First-principles data

[TASK on r²SCAN geometries] In2O3 (Ia-3) with Ga on 3.12% of the In sites (9.5×10²⁰ cm⁻³), periodic array of neutral dopants, site beside 6 O, at the undoped r2SCAN lattice, site symmetry -3, no spin-orbit coupling (remark: not checked against measurements; another form is close in energy, and other methods may prefer it): conduction electron group velocity as a fraction of the undoped band's at the filling level for one electron per dopant atom, corrected for folding by the dopant superlattice = 1, Bloch spectral weight of the unfolded CB where EF would lie if each dopant donated one electron = 100 %, Ga character of the conduction band at the Fermi level corresponding to one electron per dopant = 1.4 %, pre-doping CB weight on the replaced atom at EF for 1 e⁻ per dopant = 1.7 %
[TASK on r²SCAN geometries] ZnO (P63mc) with Si on 1.39% of the Zn sites (5.9×10²⁰ cm⁻³), periodic array of neutral dopants, at the undoped r2SCAN lattice, no spin-orbit coupling (remark: not checked against measurements): doped-to-undoped band velocity ratio at the Fermi surface, corrected for supercell band folding = 1, Fermi-surface spectral weight of the unfolded band = 97 %, Si contribution to the band at the Fermi level = 0.3 %, contribution of the replaced host atom to the band at the Fermi surface before doping = 0.6 %
[TASK on r²SCAN geometries] As-substituted Ge (Fd-3m, dopant site fraction 3.12%, dopant density 1.4×10²¹ cm⁻³), periodic dopants in charge state q = 0, undoped lattice parameters from r2SCAN, w/o SOC, CB edge taken as Ec(L) (remark: not checked against measurements): doped-to-undoped band velocity ratio at the Fermi surface, corrected for supercell band folding = 0.99, Fermi-surface spectral weight of the unfolded band = 81 %, As contribution to the band at the Fermi level = 8.5 %, contribution of the replaced host atom to the band at the Fermi surface before doping = 3.1 %
[r²SCAN on r²SCAN+rVV10 geometries] 2H-MoS2 (P63/mmc) with V on 2% of the Mo sites (3.7×10²⁰ cm⁻³), bulk layered crystal, periodic array of neutral dopants, at the undoped r2SCAN+rVV10 lattice, no spin-orbit coupling (remark: not checked against measurements): doped-to-undoped band velocity ratio at the Fermi surface, corrected for supercell band folding = 0.97, Fermi-surface spectral weight of the unfolded band = 87 %, V contribution to the band at the Fermi level = 6.3 %, contribution of the replaced host atom to the band at the Fermi surface before doping = 1.4 %
[HSE06 on r²SCAN geometries] InGaZnO4 (R3m) with Al on 11.1% of the Ga sites (1.4×10²¹ cm⁻³), crystal with Ga and Zn in separate layers, periodic array of neutral dopants, at the undoped r2SCAN lattice, no spin-orbit coupling (remark: not checked against measurements): conduction electron group velocity as a fraction of the undoped band's at the filling level for one electron per dopant atom, corrected for folding by the dopant superlattice = 0.99, Bloch spectral weight of the unfolded CB where EF would lie if each dopant donated one electron = 99 %, Al character of the conduction band at the Fermi level corresponding to one electron per dopant = 0.6 %, pre-doping CB weight on the replaced atom at EF for 1 e⁻ per dopant = 1.8 %
[DFT (r2SCAN)] GaAs (F-43m) with Ge on 6.25% of the As sites (1.4×10²¹ cm⁻³), periodic array of neutral dopants, at the undoped r2SCAN lattice, no spin-orbit coupling (remark: not checked against measurements): doped-to-undoped band velocity ratio at the Fermi surface, corrected for supercell band folding = 1.03, Fermi-surface spectral weight of the unfolded band = 78 %, Ge contribution to the band at the Fermi level = 12 %, contribution of the replaced host atom to the band at the Fermi surface before doping = 4.5 %
[LAK on r²SCAN geometries] bulk InAs (F-43m) in which 3.7% of the indium sites are occupied by silicon (impurity density 6.6×10²⁰ cm⁻³), neutral dopant repeated periodically, cell clamped at the dopant-free r2SCAN+rVV10 lattice, SO coupling ignored (remark: not checked against measurements; the band is ill-defined at some k-points): doped-to-undoped band velocity ratio at the Fermi surface, corrected for supercell band folding = 0.90, Fermi-surface spectral weight of the unfolded band = 78 %, Si contribution to the band at the Fermi level = 3.7 %, contribution of the replaced host atom to the band at the Fermi surface before doping = 2.4 %
[DFT (r2SCAN)] Al-doped 4H-SiC (P6₃mc, 1.0×10²¹ cm⁻³, 2.08% of C sites substituted), charge-neutral periodic doping, hexagonal site bonded to 4 silicon atoms, cell fixed to the undoped r2SCAN lattice, dopant site symmetry 3m, no spin-orbit interaction (remark: not checked against measurements; another form is close in energy, and other methods may prefer it): band velocity relative to the undoped band's (corrected for the array's band folding, valence band, at the level that one hole per dopant would reach) = 0.79, Bloch character retained by the unfolded valence band at the energy to which one hole per dopant would empty it = 75 %, share of the band on Al (valence band, at the level that one hole per dopant would reach) = 0.6 %, share of the band on the replaced atom before doping (valence band, at the level that one hole per dopant would reach) = 1.6 %